Calculated properties

## beta-Ga₂O₃, Ca–Zn complex (Ca_{Ga}–Zn_{Ga})
DFT-HSE06 results
magnetic moment (q = 0): 2 μB
magnetic moment (q = -1): 1 μB
magnetic moment (q = -2): 0 μB

## 4H-SiC, defect pair of a vanadium-on-Si substitution and a C interstitial
DFT-HSE06 results
remark: another spin is within 0.1 eV
magnetic moment (q = +1): 2 μB

## wurtzite ZnO (P63mc), interstitial H next to interstitial H
DFT-HSE06 results
magnetic moment (q = +2): 0 μB
magnetic moment (q = 0): 0 μB

## alpha-Al2O3 (R-3c), Ca on Al's site next to interstitial Cu
DFT-HSE06 results
remark: Ca_Al–Cu_i(+3) may not be converged; another spin is within 0.1 eV
magnetic moment (q = +3): 1 μB

## diamond cubic Si, Sn–Cl complex (Sn_{Si}–Clᵢ)
DFT-HSE06 results
remark: Sn_Si–Cl_i(+1) is lower with its parts further apart
magnetic moment (q = +1): 0 μB

## wurtzite GaN (P63mc), Al on Ga's site next to C on Ga's site
DFT-HSE06 results
magnetic moment (q = +2): 1 μB
magnetic moment (q = +1): 0 μB

## m-HfO₂, W–H complex (W_{Hf}–Hᵢ)
DFT-HSE06 results
remark: some electrons of W_Hf–H_i(-3) may be the host's own
magnetic moment (q = -3): 0 μB

## HfZrO₄ (Pc), W–vacancy complex (W_{Hf}–V_{Hf}), atomically ordered alloy
DFT-HSE06 results
remark: W_Hf–v_Hf(-5) may not be converged; W_Hf–v_Hf can rearrange into a lower defect; a level of W_Hf–v_Hf may be missing
magnetic moment (q = -5): 3 μB

## MgO (Fm3̄m), Ga–N complex (Ga_{Mg}–N_{O})
DFT-HSE06 results
magnetic moment (q = +2): 2 μB
magnetic moment (q = +1): 1 μB
magnetic moment (q = 0): 0 μB
magnetic moment (q = -2): 0 μB

## zinc-blende GaP (F-43m), Mg on Ga's site next to Si on Ga's site
DFT-HSE06 results
magnetic moment (q = 0): 0 μB

## molybdenite (MoS₂) (P6₃/mmc), C–H complex (C_{S}–Hᵢ)
DFT-HSE06 results
magnetic moment (q = -1): 0 μB

## zincblende SiGe, vacancy–vacancy complex (V_{Si}–V_{Si}), atomically ordered alloy
DFT-HSE06 results
remark: v_Si–v_Si(+1) can rearrange into a lower defect; v_Si–v_Si can rearrange into a lower defect
magnetic moment (q = +1): 1 μB